First-principles data

Cl substituting for Al at the Σ5 (310)[001] symmetric tilt grain boundary in θ-CuAl2 (1.1 at/nm² of solute) was studied in r2SCAN (remark: not checked against measurements; may include another fault beside the boundary), where its segregation energy at the most favourable site relative to the corresponding bulk CuAl₂ site, negative if bound equals -1.30 eV.